| Compound | Symmetry | Functional | Computed smallest direct band-gap energy E$_g$,dir [eV] | Computed energy gap including spin-orbit interaction [eV] | Theoretical density [g/cm3] | ΔE vs. competing phases [meV per atom] |
|---|---|---|---|---|---|---|
| NaTaWO6 | P3 | r2SCANh | 5.19 | 5.08 | 6.77 | 61 |